Simulation summary

C8GeSi7 (space group R3m)
functional: r2SCAN meta-GGA
modulus of rigidity (G): 189 GPa
elastic modulus (E): 439 GPa

Al2P4SnZn (space group I-4)
functional: r2SCAN meta-GGA
modulus of rigidity (G): 48 GPa
elastic modulus (E): 120 GPa

TiSiO4 (space group Cmcm)
functional: r2SCAN meta-GGA
modulus of rigidity (G): 84 GPa
elastic modulus (E): 207 GPa

La2O2Te (space group I4/mmm)
functional: r2SCAN meta-GGA
modulus of rigidity (G): 36 GPa
elastic modulus (E): 92 GPa

In2VO4(AsO4) (space group Amm2)
functional: r2SCAN+rVV10
modulus of rigidity (G): 45 GPa
elastic modulus (E): 116 GPa

TaV3Ru6 (space group P21/m)
functional: r2SCAN meta-GGA
modulus of rigidity (G): 102 GPa
elastic modulus (E): 271 GPa

AgGe4Lu7O20 (space group P1)
functional: r2SCAN meta-GGA
modulus of rigidity (G): 52 GPa
elastic modulus (E): 130 GPa

La4NO (space group P4/nmm)
functional: r2SCAN meta-GGA
modulus of rigidity (G): 38 GPa
elastic modulus (E): 92 GPa

BiSn2Te (space group R-3m)
functional: r2SCAN+rVV10
modulus of rigidity (G): 17 GPa
elastic modulus (E): 46 GPa

Bi2In2S9Sc2 (space group P21/m)
functional: r2SCAN+rVV10
modulus of rigidity (G): 25 GPa
elastic modulus (E): 61 GPa

La2O5Zn2 (space group Pnma)
functional: r2SCAN meta-GGA
modulus of rigidity (G): 43 GPa
elastic modulus (E): 116 GPa

Al2CaZn3 (space group P6/mmm)
functional: r2SCAN meta-GGA
modulus of rigidity (G): 44 GPa
elastic modulus (E): 108 GPa

Ca2I2SrTe2 (space group R-3m)
functional: r2SCAN meta-GGA
modulus of rigidity (G): 9 GPa
elastic modulus (E): 22 GPa

CaH4P2O8 (space group P-1)
functional: r2SCAN meta-GGA
modulus of rigidity (G): 29 GPa
elastic modulus (E): 73 GPa

Ni4Si2Ta3 (space group Cmcm)
functional: r2SCAN meta-GGA
modulus of rigidity (G): 142 GPa
elastic modulus (E): 357 GPa

CuVO4 (space group Pbcn)
functional: r2SCAN+U
modulus of rigidity (G): 42 GPa
elastic modulus (E): 107 GPa

BiF13O3Zn7 (space group P21/m)
functional: r2SCAN+rVV10
modulus of rigidity (G): 39 GPa
elastic modulus (E): 106 GPa

C5Hf2Lu4 (space group C2/m)
functional: r2SCAN meta-GGA
modulus of rigidity (G): 101 GPa
elastic modulus (E): 241 GPa

HfLa3Mg3O12Ta (space group P1)
functional: r2SCAN meta-GGA
modulus of rigidity (G): 74 GPa
elastic modulus (E): 191 GPa

Rb2BiNbO6 (space group Amm2)
functional: r2SCAN meta-GGA
modulus of rigidity (G): 75 GPa
elastic modulus (E): 180 GPa

Be2Pd3Th (space group P6/mmm)
functional: r2SCAN meta-GGA
modulus of rigidity (G): 68 GPa
elastic modulus (E): 177 GPa

RbScO2 (space group P212121)
functional: r2SCAN meta-GGA
modulus of rigidity (G): 21 GPa
elastic modulus (E): 55 GPa

N2Sc2Sn2Ta (space group P-6m2)
functional: r2SCAN meta-GGA
modulus of rigidity (G): 89 GPa
elastic modulus (E): 220 GPa

O3RbSb (space group R-3)
functional: r2SCAN+rVV10
modulus of rigidity (G): 37 GPa
elastic modulus (E): 95 GPa

Ba5Co5FO13 (space group Cc)
functional: r2SCAN+U
modulus of rigidity (G): 45 GPa
elastic modulus (E): 117 GPa

Al8DyMn4 (space group I4/mmm)
functional: r2SCAN meta-GGA
modulus of rigidity (G): 84 GPa
elastic modulus (E): 195 GPa

Li4N16Re3Ta3W4 (space group Amm2)
functional: DFT (PBEsol)
modulus of rigidity (G): 183 GPa
elastic modulus (E): 447 GPa

Ca2Y4O4TeF6 (space group I4/mmm)
functional: r2SCAN meta-GGA
modulus of rigidity (G): 50 GPa
elastic modulus (E): 128 GPa

Cs2Cu2GeO6Ti (space group P2/c)
functional: r2SCAN+rVV10
modulus of rigidity (G): 13 GPa
elastic modulus (E): 36 GPa

AgInZrF8 (space group Cc)
functional: r2SCAN meta-GGA
modulus of rigidity (G): 23 GPa
elastic modulus (E): 61 GPa

Cu2Fe7 (space group Fmmm)
functional: r2SCAN meta-GGA
modulus of rigidity (G): 50 GPa
elastic modulus (E): 137 GPa

GeSc4Se3 (space group I4/mmm)
functional: r2SCAN+rVV10
modulus of rigidity (G): 58 GPa
elastic modulus (E): 142 GPa